Computed values

Bi₂ScZr₃La₄Sb₂ (space group #5) by GGA-PBEsol → density of states within about 0.4 eV of the Fermi energy 1.249 states/eV per atom